Calculated properties

| compound | symmetry | system | method | remark | result |
|---|---|---|---|---|---|
| Ta2Au | Fmmm | - | HSE06 | - | calculated energy band gap 0.00 eV |
| tetragonal Ag<sub>4</sub>Ti | No. 87 | - | PBEsol | - | lowest optical phonon frequency at Γ (imaginary shown as negative) 106.9 cm⁻¹ |
| tetragonal Nb<sub>3</sub>B<sub>2</sub> | No. 127 | Sc-on-Nb substitution (6-fold site), 1 of 18 replaced | PBEsol | - | energy of substitution 1.06 eV |
| YTi2Rh3 | P4/mmm | - | r2SCAN | - | cell parameter a 3.091 Å; c 10.37 Å; volumetric mass density 8.272 g/cc; average distance from each atom to its closest neighbor 2.692 Å; mean nearest-neighbour (NN) distance of titanium for a coordination number of 8 2.652 Å |
| cubic NiFe<sub>3</sub>N | No. 221 | Cu-on-Ni substitution, 1 of 8 replaced | sX-LDA | doubtful: the cells may be in different spin or electronic states, so their differences needn't come from the stated change | net magnetic moment of the simulation cell (spin only) 89.01 μB; maximum spin magnetic moment on a single atom 3.628 μB |
| BaAgSF | P4/nmm | (100) surface, 4.2 Å film | HSE06 | - | calculated energy band gap 2.27 eV |
| trigonal Al<sub>3</sub>PdSc<sub>3</sub>Si<sub>2</sub> | No. 157 | - | r2SCAN+rVV10 | - | mean density of states in a window of roughly ±0.4 eV centred on E<sub>F</sub> 0.398 states/eV per atom |
| (11-20)-oriented trigonal TiZr<sub>3</sub>As<sub>4</sub> surface | No. 156 | 3.7 Å slab | PBEsol | - | calculated energy band gap 0.00 eV |